Computed values

crystal	space group	system	functional	result
TiSi2O6	C222	Ta_{Ti} defect, site fraction 1/4	PBE+U	net spin magnetic moment per cell 1 Bohr magnetons; largest local magnetic moment (spin contribution) 0.803 Bohr magnetons
Cd8S4Te3Se	P3m1	-	Stillinger-Weber (force field)	Debye temperature from elastic constants 248.6 K
ZnSnN2 (100) surface	Pca2_1	8.9 Å thick layer	r²SCAN	valence band maximum below the vacuum level 5.17 eV
L11 PtPd (11-20) surface	-	8.2 Å thick layer	GGA-PBEsol	mean nearest-neighbour distance 2.663 Å; height difference between the highest and lowest nuclei in the film 6.828 Å; shortest nearest-neighbor distance 2.625 Å